Relaxed structures from a DFT study of B on Al's site at the Al core of the perfect 60° dislocation in AlAs (F-43m)

They can include metastable forms and reference structures, such as a clean host or a free molecule. Learned potentials proposed many of the starting structures, and made any amorphous part.

The defect in the dipole's cell (Al287As288B), relaxed in r2SCAN:
576
Lattice="18.933 -19.7561 -0.9002 22.6942 19.7561 0.4501 0 0 16.0645" pbc="T T T"
As 23.051 -3.675 -0.027
Al 18.338 -2.869 -0.033
Al 25.361 -2.82 -0.03
As 20.898 -6.978 0.145
Al 23.207 -6.148 0.114
As 16.097 -3.743 0.067
As 30.376 -3.425 0.132
As 20.653 -16.876 0.219
Al 23.031 -16.041 0.211
As 23.202 -13.569 0.233
Al 25.564 -12.774 0.24
As 25.623 -10.278 0.211
Al 20.948 -9.445 0.213
Al 27.966 -9.441 0.242
As 27.979 -6.916 0.17
Al 16.271 -6.186 0.218
Al 30.318 -5.995 0.229
Al 16.131 -16.05 0.282
As 16.292 -13.594 0.338
Al 18.596 -12.745 0.27
As 18.641 -10.284 0.267
Al 14.072 -9.482 0.394
As 14.013 -7.056 0.4
Al 11.625 -3.012 0.427
Al 32.921 -2.78 0.442
As 11.119 -0.632 0.354
As 11.783 -10.294 0.523
Al 9.46 -6.381 0.631
As 40.46 -0.435 0.622
As 7.141 -7.069 0.741
As 33.673 -0.406 0.719
Al 36.024 0.424 0.651
As 9.451 -3.997 0.759
As 36.519 2.854 0.802
Al 5.165 -2.846 0.895
As 29.815 3.283 0.876
Al 32.14 3.995 0.927
Al 34.495 7.055 0.913
As 32.174 6.383 1.02
As 5.741 -0.43 1.089
Al 8.183 0.337 1.085
Al 1.209 0.443 1.062
As 8.852 2.756 1.133
Al 29.843 10.275 1.12
Al 11.36 3.459 1.244
As 11.332 6.008 1.225
Al 27.599 7.031 1.174
As 13.676 9.452 1.235
As 27.555 9.463 1.2
Al 25.532 3.759 1.315
As 25.328 6.195 1.304
Al 13.665 6.93 1.291
As 20.685 9.448 1.33
Al 16.023 10.274 1.306
Al 22.992 10.29 1.304
As 23.049 12.748 1.336
As 16.09 12.763 1.31
Al 25.357 13.602 1.296
As 16.259 2.844 1.418
As 23.277 2.874 1.43
Al 18.571 3.686 1.446
As 18.417 6.153 1.362
Al 20.726 6.985 1.355
Al 18.45 13.567 1.354
As 18.652 16.034 1.417
As 25.536 16.057 1.379
Al 21.03 16.884 1.424
As 14.419 -0.525 1.52
Al 30.309 0.961 1.493
Al 16.664 0.392 1.619
As 21.381 -0.426 1.699
As 28.298 -0.343 1.66
Al 23.646 0.437 1.679
As 19.531 -3.705 1.996
As 26.636 -3.636 2.021
Al 21.812 -2.865 1.952
As 24.412 -6.968 2.135
Al 19.713 -6.162 2.144
Al 14.92 -2.912 2.055
Al 28.978 -2.742 2.057
Al 19.542 -16.037 2.237
Al 22.053 -12.741 2.242
As 22.111 -10.27 2.222
Al 24.441 -9.45 2.209
As 17.431 -7.008 2.226
Al 26.738 -6.124 2.154
As 17.206 -16.903 2.28
As 19.724 -13.576 2.271
As 29.125 -10.326 2.266
Al 17.494 -9.458 2.279
As 31.485 -6.893 2.265
Al 15.19 -12.739 2.357
As 15.207 -10.3 2.387
Al 12.866 -6.263 2.426
Al 33.866 -6.141 2.416
As 12.742 -3.845 2.418
As 34.031 -3.658 2.474
Al 36.467 -2.869 2.532
Al 10.633 -9.532 2.555
As 10.606 -7.13 2.615
Al 39.395 0.421 2.649
Al 32.586 0.734 2.628
As 37.02 -0.444 2.676
Al 6.054 -6.221 2.771
Al 8.447 -3.108 2.804
Al 35.473 3.791 2.808
As 6.134 -3.786 2.879
As 33.164 3.092 2.913
As 35.588 6.215 2.9
As 9.013 -0.734 3.108
As 2.289 -0.414 3.064
Al 4.671 0.439 3.093
As 5.235 2.87 3.118
Al 7.673 3.626 3.138
Al 28.781 3.889 3.082
Al 31.031 7.113 3.056
As 30.998 9.519 3.111
As 7.786 6.12 3.154
As 28.747 6.3 3.185
Al 10.161 6.9 3.215
Al 12.511 10.329 3.224
Al 26.424 10.295 3.225
As 12.668 2.731 3.283
As 14.889 6.128 3.32
Al 24.178 7.011 3.317
As 17.197 9.445 3.321
As 24.131 9.46 3.303
Al 19.527 10.269 3.339
As 26.448 12.736 3.283
Al 13.134 0.265 3.429
As 26.612 2.909 3.357
Al 14.998 3.641 3.389
Al 22.082 3.706 3.432
As 21.897 6.161 3.366
Al 17.22 6.966 3.359
As 19.595 12.737 3.358
Al 21.925 13.579 3.354
As 22.129 16.039 3.422
Al 24.47 16.91 3.402
As 19.795 2.864 3.469
Al 27.091 0.507 3.639
As 17.894 -0.437 3.67
As 24.858 -0.425 3.718
Al 20.165 0.416 3.668
As 23.034 -3.701 3.989
Al 18.338 -2.87 3.982
Al 25.343 -2.859 3.988
Al 23.199 -6.166 4.13
As 16.097 -3.743 4.082
As 30.351 -3.429 4.144
As 20.652 -16.878 4.238
Al 23.03 -16.042 4.229
As 23.201 -13.571 4.249
As 25.621 -10.281 4.226
Al 20.942 -9.454 4.228
As 20.889 -6.989 4.16
As 27.974 -6.921 4.184
Al 16.272 -6.187 4.235
Al 30.309 -5.995 4.242
Al 16.101 -16.054 4.29
Al 18.588 -12.75 4.285
Al 25.563 -12.776 4.255
As 18.635 -10.29 4.282
Al 27.964 -9.444 4.257
As 16.281 -13.598 4.353
Al 14.072 -9.485 4.411
As 14.014 -7.058 4.416
Al 11.626 -3.008 4.445
As 11.119 -0.628 4.371
As 11.784 -10.302 4.541
Al 32.871 -2.743 4.456
Al 9.464 -6.375 4.649
As 40.475 -0.441 4.642
As 33.444 -0.31 4.674
Al 35.89 0.448 4.656
As 7.143 -7.06 4.759
As 9.453 -3.992 4.776
As 36.473 2.862 4.803
Al 5.165 -2.847 4.911
Al 34.488 7.044 4.931
Al 32.172 3.948 4.985
As 32.171 6.348 5.04
As 5.739 -0.431 5.105
Al 8.181 0.337 5.101
Al 1.216 0.441 5.081
As 8.853 2.756 5.149
As 29.919 3.111 5.092
Al 29.847 10.286 5.139
As 11.333 6.008 5.241
Al 27.587 7.077 5.205
As 27.548 9.498 5.227
Al 11.361 3.459 5.261
As 25.334 6.185 5.317
Al 13.665 6.931 5.308
As 20.688 9.446 5.346
As 13.676 9.453 5.251
Al 16.023 10.274 5.323
Al 22.995 10.289 5.32
As 16.092 12.762 5.327
Al 25.36 13.597 5.309
As 16.264 2.844 5.432
Al 25.469 3.74 5.369
As 18.418 6.152 5.379
Al 20.727 6.982 5.373
As 23.05 12.748 5.352
Al 18.452 13.566 5.371
As 18.655 16.031 5.434
As 25.537 16.053 5.394
Al 21.032 16.881 5.44
As 14.421 -0.525 5.536
As 23.228 2.857 5.464
Al 18.577 3.685 5.458
Al 16.666 0.391 5.636
As 21.37 -0.439 5.711
As 28.27 -0.376 5.706
Al 23.635 0.419 5.685
As 19.525 -3.713 6.013
As 26.624 -3.658 6.041
Al 21.805 -2.878 5.968
Al 14.921 -2.912 6.071
Al 28.967 -2.77 6.088
Al 30.228 0.929 6.067
Al 19.526 -16.04 6.249
As 22.106 -10.276 6.239
Al 24.437 -9.459 6.225
As 17.427 -7.012 6.243
As 24.405 -6.979 6.153
Al 19.709 -6.169 6.161
Al 26.732 -6.14 6.172
As 17.182 -16.901 6.291
As 19.717 -13.579 6.286
Al 22.048 -12.746 6.257
As 29.125 -10.326 6.282
Al 17.493 -9.462 6.296
As 31.484 -6.889 6.279
Al 15.186 -12.742 6.376
As 15.205 -10.303 6.405
Al 12.867 -6.263 6.441
Al 33.863 -6.128 6.422
As 12.743 -3.844 6.434
As 34.024 -3.64 6.466
Al 36.461 -2.863 6.54
Al 10.634 -9.532 6.57
As 10.607 -7.13 6.631
As 36.983 -0.431 6.645
Al 39.37 0.423 6.641
Al 6.055 -6.217 6.79
Al 8.448 -3.106 6.822
Al 32.632 0.705 6.811
Al 35.494 3.785 6.847
As 6.134 -3.784 6.896
As 35.586 6.211 6.921
As 33.199 3.072 6.979
As 9.014 -0.733 7.124
As 2.288 -0.418 7.085
Al 4.671 0.436 7.112
As 5.236 2.868 7.133
Al 31.033 7.111 7.069
As 31 9.517 7.126
Al 7.673 3.625 7.154
Al 28.782 3.913 7.151
As 7.786 6.119 7.169
As 28.742 6.318 7.199
Al 10.161 6.9 7.231
Al 12.51 10.332 7.239
As 12.671 2.731 7.299
As 14.889 6.128 7.336
Al 24.182 7.007 7.33
As 17.198 9.445 7.338
As 24.132 9.457 7.321
Al 26.419 10.307 7.255
As 26.447 12.745 7.306
Al 13.135 0.265 7.445
As 26.618 2.898 7.376
Al 15.002 3.641 7.405
As 21.899 6.157 7.384
Al 17.221 6.965 7.376
Al 19.529 10.269 7.356
As 19.596 12.737 7.376
Al 21.927 13.578 7.371
As 22.129 16.037 7.44
Al 24.471 16.905 7.419
As 19.78 2.858 7.493
Al 22.061 3.7 7.465
As 17.894 -0.441 7.688
As 24.816 -0.442 7.738
Al 20.166 0.41 7.686
Al 27.038 0.477 7.667
As 23.025 -3.711 8.006
Al 18.336 -2.873 7.999
Al 25.333 -2.873 8.005
Al 23.193 -6.175 8.146
As 16.095 -3.746 8.099
As 20.647 -16.879 8.247
Al 23.027 -16.043 8.241
As 25.62 -10.284 8.242
Al 20.939 -9.458 8.245
As 20.884 -6.995 8.177
As 27.975 -6.925 8.202
As 30.36 -3.432 8.165
Al 16.102 -16.054 8.319
As 23.199 -13.573 8.264
Al 18.587 -12.752 8.302
Al 25.561 -12.778 8.271
As 18.632 -10.293 8.3
Al 27.964 -9.447 8.274
Al 16.271 -6.189 8.252
Al 30.312 -5.999 8.26
As 16.281 -13.6 8.371
Al 14.071 -9.487 8.428
As 14.013 -7.06 8.433
As 11.12 -0.628 8.387
Al 11.627 -3.009 8.462
Al 32.898 -2.765 8.478
As 11.783 -10.302 8.557
As 40.442 -0.433 8.65
Al 9.464 -6.377 8.665
Al 35.962 0.434 8.687
As 7.144 -7.062 8.775
As 9.453 -3.993 8.792
As 33.586 -0.371 8.752
As 36.479 2.859 8.848
Al 5.166 -2.847 8.929
Al 34.484 7.043 8.949
Al 32.16 3.951 9.024
As 5.743 -0.432 9.121
Al 8.185 0.337 9.118
Al 1.198 0.441 9.092
As 32.166 6.35 9.06
As 8.854 2.756 9.165
As 29.892 3.149 9.183
Al 27.59 7.071 9.231
Al 29.848 10.282 9.155
Al 11.362 3.46 9.276
As 11.333 6.009 9.257
As 25.335 6.183 9.333
Al 13.666 6.931 9.323
As 13.676 9.454 9.266
As 27.549 9.493 9.251
Al 16.022 10.28 9.336
Al 22.996 10.288 9.336
As 16.086 12.772 9.338
Al 25.361 13.594 9.334
Al 25.478 3.738 9.385
As 18.419 6.15 9.395
Al 20.728 6.98 9.388
As 20.689 9.444 9.362
As 23.051 12.746 9.369
Al 18.448 13.572 9.384
As 18.646 16.04 9.446
As 25.539 16.05 9.413
As 16.264 2.843 9.453
As 23.235 2.857 9.488
Al 18.577 3.684 9.485
Al 21.025 16.884 9.454
As 14.42 -0.526 9.553
As 21.369 -0.44 9.735
As 28.254 -0.385 9.714
Al 16.665 0.39 9.652
Al 23.634 0.418 9.717
Al 30.257 0.887 9.9
As 19.523 -3.714 10.03
Al 21.803 -2.879 9.986
As 26.621 -3.664 10.056
Al 14.921 -2.914 10.088
Al 28.962 -2.774 10.099
Al 24.437 -9.46 10.242
As 24.403 -6.982 10.169
Al 19.707 -6.17 10.178
Al 26.73 -6.144 10.188
As 17.201 -16.906 10.306
Al 19.538 -16.04 10.265
As 19.72 -13.579 10.302
Al 22.05 -12.746 10.273
As 22.106 -10.277 10.255
As 29.124 -10.327 10.299
Al 17.49 -9.464 10.313
As 17.426 -7.014 10.26
As 31.483 -6.893 10.297
Al 15.183 -12.746 10.392
As 15.202 -10.307 10.423
Al 33.864 -6.136 10.446
Al 12.866 -6.264 10.458
As 12.742 -3.846 10.451
As 34.024 -3.651 10.502
Al 10.633 -9.534 10.587
As 10.606 -7.132 10.648
Al 36.461 -2.868 10.563
As 36.988 -0.439 10.702
Al 39.376 0.42 10.678
Al 6.054 -6.222 10.807
Al 8.447 -3.108 10.838
Al 32.609 0.694 10.777
As 6.134 -3.787 10.913
Al 35.453 3.78 10.88
As 35.58 6.205 10.939
As 33.144 3.067 11.036
As 9.013 -0.735 11.142
As 2.288 -0.415 11.09
Al 4.671 0.438 11.122
As 5.234 2.87 11.147
Al 31.03 7.109 11.092
As 30.999 9.515 11.144
Al 7.673 3.625 11.169
As 7.785 6.119 11.186
As 28.744 6.306 11.229
Al 10.161 6.899 11.247
As 12.668 2.729 11.315
Al 28.79 3.897 11.293
Al 24.179 7.011 11.342
As 17.196 9.446 11.35
As 24.132 9.459 11.338
Al 12.51 10.329 11.256
Al 26.426 10.289 11.285
As 26.449 12.732 11.329
As 26.617 2.903 11.402
Al 14.997 3.64 11.422
As 14.888 6.128 11.351
As 21.899 6.158 11.401
Al 17.22 6.966 11.39
Al 19.527 10.269 11.368
As 19.594 12.738 11.386
Al 21.925 13.579 11.384
As 22.129 16.038 11.45
Al 24.47 16.909 11.432
Al 13.133 0.263 11.461
As 19.798 2.862 11.517
Al 22.086 3.703 11.496
As 17.892 -0.439 11.705
Al 20.162 0.413 11.705
Al 27.075 0.498 11.698
As 24.847 -0.433 11.762
As 23.031 -3.705 12.023
Al 18.337 -2.872 12.016
Al 25.34 -2.866 12.022
As 16.096 -3.746 12.116
As 20.888 -6.991 12.193
As 27.972 -6.924 12.22
Al 23.197 -6.169 12.163
As 30.35 -3.438 12.181
As 20.656 -16.877 12.264
Al 16.12 -16.055 12.326
Al 23.032 -16.041 12.258
As 23.201 -13.571 12.281
Al 18.59 -12.751 12.317
Al 25.563 -12.776 12.288
As 18.635 -10.291 12.316
As 25.62 -10.282 12.26
Al 20.942 -9.455 12.261
Al 27.963 -9.446 12.291
Al 16.27 -6.189 12.269
Al 30.309 -6.002 12.277
As 16.284 -13.599 12.385
Al 14.068 -9.488 12.446
As 14.011 -7.061 12.45
As 11.12 -0.631 12.404
Al 11.625 -3.012 12.478
Al 32.871 -2.767 12.501
As 11.78 -10.305 12.576
Al 9.46 -6.381 12.681
As 40.478 -0.442 12.661
Al 35.911 0.441 12.721
As 7.141 -7.068 12.793
As 9.451 -3.997 12.809
As 33.471 -0.346 12.79
As 36.501 2.852 12.845
Al 5.164 -2.846 12.943
Al 34.488 7.042 12.968
As 5.737 -0.43 13.136
Al 8.18 0.337 13.133
Al 1.218 0.442 13.106
Al 32.096 3.961 13.09
As 32.17 6.355 13.081
As 8.851 2.755 13.181
Al 29.842 10.277 13.172
Al 11.359 3.459 13.292
As 11.332 6.008 13.273
As 25.326 6.194 13.346
Al 13.665 6.93 13.339
Al 27.599 7.027 13.274
As 13.676 9.451 13.282
As 27.556 9.46 13.283
Al 25.357 13.601 13.346
Al 25.529 3.758 13.432
As 18.417 6.153 13.41
Al 20.726 6.984 13.404
As 20.685 9.448 13.377
Al 16.023 10.272 13.352
Al 22.992 10.29 13.352
As 23.048 12.749 13.384
As 16.092 12.759 13.354
Al 18.452 13.564 13.399
As 25.535 16.056 13.427
As 16.259 2.842 13.467
As 23.278 2.871 13.524
As 29.776 3.284 13.469
Al 18.571 3.685 13.496
As 18.658 16.029 13.459
Al 21.034 16.88 13.469
As 14.418 -0.529 13.57
As 21.373 -0.431 13.747
As 28.325 -0.348 13.741
Al 16.663 0.389 13.669
Al 23.636 0.432 13.724
As 19.529 -3.708 14.047
Al 21.809 -2.868 14.001
As 26.636 -3.64 14.074
Al 14.917 -2.918 14.104
Al 28.981 -2.754 14.126
As 24.41 -6.969 14.186
Al 19.712 -6.164 14.194
Al 26.737 -6.126 14.206
As 17.207 -16.902 14.321
Al 19.542 -16.037 14.281
As 19.724 -13.576 14.318
Al 22.053 -12.741 14.29
As 22.11 -10.27 14.271
As 29.125 -10.327 14.316
Al 17.495 -9.459 14.329
Al 24.44 -9.451 14.259
As 17.43 -7.009 14.276
As 31.486 -6.893 14.312
Al 30.168 1.047 14.322
Al 15.193 -12.74 14.408
As 15.208 -10.302 14.438
Al 12.856 -6.275 14.474
Al 33.869 -6.145 14.456
As 12.738 -3.855 14.466
As 34.039 -3.664 14.499
Al 10.609 -9.559 14.602
Al 36.474 -2.873 14.572
As 10.594 -7.152 14.663
As 37.032 -0.448 14.679
Al 39.403 0.421 14.673
Al 6.053 -6.219 14.821
As 6.133 -3.785 14.928
Al 8.446 -3.108 14.853
Al 32.659 0.7 14.908
Al 35.522 3.785 14.877
As 33.229 3.066 15.009
As 35.593 6.211 14.954
As 2.288 -0.413 15.113
Al 4.671 0.439 15.142
Al 30.979 7.053 15.102
As 9.012 -0.734 15.156
As 5.236 2.87 15.165
Al 7.673 3.626 15.187
B 28.76 3.981 15.243
As 7.786 6.12 15.202
As 28.722 6.087 15.244
As 30.968 9.471 15.157
As 12.667 2.73 15.331
Al 10.161 6.9 15.264
Al 12.511 10.329 15.273
Al 26.42 10.304 15.287
As 26.445 12.743 15.338
As 26.872 3.048 15.395
Al 14.997 3.64 15.437
As 14.888 6.128 15.368
As 21.897 6.162 15.415
Al 17.219 6.966 15.407
Al 24.18 7.012 15.362
As 17.196 9.445 15.369
As 24.129 9.462 15.353
Al 19.526 10.27 15.387
As 19.594 12.737 15.407
Al 21.925 13.579 15.402
Al 24.469 16.911 15.45
Al 13.132 0.264 15.477
As 19.785 2.863 15.525
Al 22.067 3.706 15.497
As 22.129 16.039 15.471
As 17.895 -0.437 15.721
Al 20.166 0.417 15.72
Al 27.095 0.557 15.695
As 24.863 -0.369 15.763
